| Compound | Space group | Case | Theory | Result | experiment |
|---|---|---|---|---|---|
| ordered Ge₀.₅Si₂.₅C | Pmm2, No. 25 | (001) biaxial strain, ε = +0.5% | GFN1-xTB (tight binding) | atomic volume 16.2 Å3/atom | - |
| zinc-blende mercury selenide | - | (001) biaxial strain, ε_∥ = +1.5%, ε_⊥ = 0 | r2SCAN | average nearest-neighbor distance ⟨d_NN⟩ 2.704 Å; shortest Hg–X distance (X in the first shell) 2.704 Å; maximum first-shell Hg–neighbour separation r_max 2.704 Å | - |
| Cd5Mg2S7 | R3m | - | PBEsol | hole effective mass (harmonic mean over directions) 0.451 m_0 | - |
| CuAu-ordered GaInP2 | P-4m2 | - | optB88-vdW | theoretical direct gap E_g,dir 0.636 eV | Ga0.5In0.5P (alloy, F-43m): band gap 1.98 eV |
| CdCl2 | - | sheet, +2% biaxial strain in its plane | HSE06 | theoretical bandgap energy 5.46 eV | - |
| GeSc2Te4 | I-4m2 | - | SevenNet-0 (machine-learned potential) | heat of formation -0.85 eV per atom | - |
| CSi5 | I-4m2 | - | PBEsol | atomic volume 16.4 Å3/atom | - |
| CdBe₃S₂Se₂ | P3m1, No. 156 | P = 8 GPa | PBE | Hill-averaged shear modulus G_H 39.30 GPa; VRH-averaged elastic modulus E 104.2 GPa; stiffness matrix element C11 153.2 GPa; stiffness matrix element C12 67.55 GPa; stiffness matrix element C13 59.72 GPa | - |
| WC-type molybdenum mononitride | P6̄m2, No. 187 | (0001) biaxial strain, ε = +2.4% | r2SCAN | lowest optical phonon frequency at Γ (imaginary shown as negative) 454.2 cm^-1 | - |
| beta-MoGe2 | I4/mmm | - | PW91 | electronic DOS in a window of about ±0.2 eV centered on the Fermi energy 0.256 states/eV per atom; ⟨v_F⟩ 3.866 10⁵ m/s | - |
| tistarite (titanium(III) oxide) | - | under uniaxial strain of -0.5% in the [112̄0] direction | GFN1-xTB (tight binding) | electronic DOS in a window of about ±0.2 eV centered on the Fermi energy 1.795 states/eV per atom; E_strained − E_unstrained 0.102 meV atom⁻¹; uniaxial tensile stress (negative in compression) -0.810 GPa | - |
| Cu₂InGaSe₄ | I4̄, No. 82 | under +4.5% shear between [001] and [100] | LDA | shear stress 1.728 GPa | - |